{"formula": "the reaction CHC* → CH* + C* on Ru(0001)", "xc": "harmonic transition-state theory on RPBE//rev-vdW-DF2", "log10(k1/s⁻¹), forward step, T = 200 °C": 2.0, "log10(k1/s⁻¹), forward step, T = 300 °C": 3.9, "log10(k1/s⁻¹), forward step, T = 400 °C": 5.2, "log₁₀(k_−1/s⁻¹), reverse step, per site with θ = 1 for each reacting adsorbate, T = 300 °C": 1.5}
{"formula": "dissociation of adsorbed O2 into 2 O adatoms on Rh(111) with CH2CHCH2 preadsorbed at 2.0 nm⁻²", "case": "surface cell area 1.01 nm²", "xc": "harmonic transition-state theory on rev-vdW-DF2", "remark": "this method missed its lab check on clean surfaces' barriers", "log10(k1/s⁻¹), forward step, T = 200 °C": 12.4, "log10(k1/s⁻¹), forward step, T = 300 °C": 12.5, "log10(k1/s⁻¹), forward step, T = 400 °C": 12.6, "log₁₀(k_−1/s⁻¹), reverse step, per site with θ = 1 for each reacting adsorbate, T = 300 °C": -10.5}